Calculated properties

compound; system; theory; remark; average distance between the defect C and its 3 neighbouring Si atoms in a supercell of 64 lattice sites sampled at a single k-point [Å]
Si-I; substitutional Sn impurity paired with C in an interstitial position (Sn_Si–Cᵢ), charge -1, Cs symmetry; RPBE at r2SCAN's lattice; the defect has a further local mode, which wasn't calculated; 1.786